Computed values

An In atom (bonded to 5 O; 3.54 Å from the defect) at an O vacancy (charge +2; the missing O was bonded to 3 In and 1 Ga; nearest metals In at 2.0 Å, In at 2.2 Å, Ga at 2.8 Å, In at 2.8 Å and In at 3.5 Å) in a-InGaZnO4 cooled at a rate of 270 × 10¹² K/s was studied in LAK on r2SCAN geometries (remark: such values missed their lab check, which had only other elements; a learned potential made the glass; the structure isn't a minimum in HSE06; includes a lasting rearrangement of the glass), where its nuclear quadrupole interaction constant C_Q(¹¹⁵In) equals 144 MHz.